Simulation summary

BiSbTe (Pnma, No. 62)
functional: HSE06
net magnetic moment: 0.00 μB/atom